* Pb3S2Se [Immm], (010) surface, 12.0 Å film: GGA-PBEsol EA 3.43 eV
* lithium vanadium selenide (LiVSe2) [R3m, rhombohedral], (11-20) facet, 6.7 Å film: GGA-PBEsol E_vac − E_VBM 5.12 eV
* niobium boride (Nb3B2) [P4/mbm, tetragonal], Ga at the B position (Ga_B), 1 in 12: HSEsol near-Fermi-level density of states (DOS, window half-width ≈ 0.4 eV) 0.252 states/eV per atom
* Mg2Cd3S3Te2 [R3m], (11-20) surface, 6.4 Å film: sX-LDA (remark: doubtful: it includes the strain energy of another functional's geometry) surface energy γ 0.44 J/m²
* ordered Hf0.5Ti0.5SSe [P3m1, trigonal]: HSE06+D3(BJ) calculated maximum gap around the Fermi energy 0.749 eV, calculated highest occupied to lowest unoccupied eigenvalue gap 0.749 eV
* barium strontium silver antimonide (BaSrAgSb) [F-43m, cubic], Pb at the Sb position (Pb_Sb), 1 in 8: PET-MAD-S 1.6 (machine-learned potential) substitution energy 1.03 eV
* Te3As4 [C2/m, monoclinic]: rev-vdW-DF2 average volume per atom 25.9 Å³ per atom
* Ti3Nb2Ru6Al [Pmm2], neutral Ti vacancy (next to 1 Al, 1 Nb, 8 Ru and 4 Ti), 24-atom cell: GGA-PBEsol (remark: doubtful: the average over energy may be far from the value at the Fermi level itself, and can even change the other way) near-Fermi-level density of states (DOS, window half-width ≈ 0.4 eV) 0.383 states/eV per atom
* intermetallic PdAg5 [Cmmm, orthorhombic], (1 0 0) facet, 4.0 Å film: r²SCAN mean NN distance 2.770 angstrom, film thickness (nucleus to nucleus) 2.441 angstrom, minimum atomic pair distance r_min 2.756 angstrom
* ZrTiN [C2/m], (010) surface, 7.9 Å film: HSE calculated bandgap 0.00 eV
* intermetallic V2MnOs [P4/mmm, tetragonal]: r²SCAN lattice constant a 2.928 angstrom, cell parameter along the c axis 5.891 angstrom, ρ 11.41 g cm⁻³, mean NN distance 2.514 angstrom, average nearest-neighbor distance around V (CN = 14) 2.710 angstrom
* Ca2AuGa [Fm-3m], neutral Ga interstitial, 32-atom cell, from the pure elements: PET-MAD-S 1.6 (machine-learned potential) defect formation energy 0.11 eV
* intermetallic MgYPdAu [F-43m, cubic]: GGA-PBEsol (remark: without LO-TO splitting) top zone-centre optical mode 226 1/cm
* SnPbSi6C4Ge4 [Amm2, orthorhombic]: MACE-MPA-0 (machine-learned potential) (remark: doubtful: it relaxed to a cell whose proportions differ from the given one's by over 8%) incompressibility 79 GPa
* CuHgInTe3 [Cm], (010) surface, 4.4 Å film: GGA-PBEsol EA 3.70 eV
* Cs2SnSb2 [C2/c], neutral Sn vacancy, 30-atom cell, from the pure elements: GGA-PBEsol defect formation energy 1.95 eV
* ScZrPSe [R3m], neutral P-on-Se antisite, 52-atom cell, from the pure elements: PET-OMat-S (machine-learned potential) defect formation energy 0.45 eV
* MgAg3Ga3 [R-3], (0001) surface, 10.4 Å film: PET-OMat-S (machine-learned potential) surface energy γ 0.80 J/m²
* Ti8Ta6Al [R-3]: EAM (force field) average volume per atom 18.1 Å³ per atom
* Na2LiPSe4 [I-4, tetragonal]: GGA-PBEsol average volume per atom 24.1 Å³ per atom
* TiMoAl4, (001) film, about 12 Å thick ({001} on the underlying tetragonal axes), with Nb for the outermost Ti: rev-vdW-DF2 near-Fermi-level density of states (DOS, window half-width ≈ 0.2 eV) 0.713 states/eV per atom
* tantalum niobium molybdenum carbide (TaNb2MoC2) [P3m1, trigonal], Si at the C position (Si_C) (next to 6 Nb), 1 in 8: GGA-PBEsol substitution energy 3.56 eV
* vanadium phosphide (VP4) [C2/m, monoclinic], (0 0 1) facet, 9.8 Å film: r²SCAN surface energy γ 1.43 J/m²
* LiCu2Ag2Zn4 [Immm]: HSE03 calculated bandgap 0.00 eV
* IrAl2 [P-62m]: PET-OMAD-S (machine-learned potential) heat of formation -0.76 eV atom⁻¹
* Ta3Nb2V2N7 [P3m1]: PET-OMat-S (machine-learned potential) incompressibility 320 GPa
* intermetallic FeCo4 [P-6m2, hexagonal]: HSE near-Fermi-level density of states (DOS, window half-width ≈ 0.4 eV) 0.473 states/eV per atom, spin polarization near the Fermi level -53.72 %, largest on-site spin moment 3.104 Bohr magnetons
* InAl3PAs3 [P3m1], (11-20) surface, 4.0 Å film: r2SCAN+D3(BJ) E_vac − E_VBM 5.90 eV
* CuAgBrCl3 [P1, triclinic]: SevenNet-0 (machine-learned potential) (remark: doubtful: it includes the strain energy of another functional's geometry) ΔE_mix vs. Pm Ag2BrCl3 and Pm Cu2BrCl3 -6.525 meV per atom
* barium lanthanum silver oxide (BaLaAgO4) [I4mm, tetragonal]: r²SCAN near-Fermi-level density of states (DOS, window half-width ≈ 0.4 eV) 0.221 states/eV per atom
* wurtzite ZnSe [P63mc, hexagonal], Sn at the Zn position (Sn_Zn), 1 in 18: HSE calculated maximum gap around the Fermi energy 1.234 eV, calculated highest occupied to lowest unoccupied eigenvalue gap 1.234 eV [observed: undoped ZnSe (wurtzite, P63mc): band gap = 2.83 eV (300 K, direct)]
* intermetallic MnRuCoGa [F-43m, cubic], (1 1 0) facet, 4.1 Å film: HISS calculated bandgap 0.00 eV